Compound; Case; Method; Remark; Result
low-density a-InGaZnO4 (ρ = 4.75 g/cm³); "interstitial H (charge 0; as H on metal; nearest metals In at 1.8 Å, Ga at 3.0 Å, Ga at 3.6 Å, Zn at 3.6 Å and Zn at 4.3 Å)"; HSE06; "not checked against measurements; a learned potential made the glass; the structure isn't a minimum in HSE06"; −U/2 with U = E(q+1) + E(q−1) − 2E(q), positive if this form is never stable, counting only the hydride at -1 2.17 eV
amorphous Ga-Zn-O with Ga:Zn = 5:1; "O vacancy holding one H (charge 0; as H on metal; the missing O was bonded to 3 Ga; nearest metals Ga at 1.7 Å, Ga at 2.2 Å, Ga at 2.4 Å, Ga at 3.1 Å and Zn at 3.5 Å)"; HSE06; "not checked against measurements; a learned potential made the glass"; energy above the average of the two neighbouring charge states (positive values indicate a form that is never stable) 0.57 eV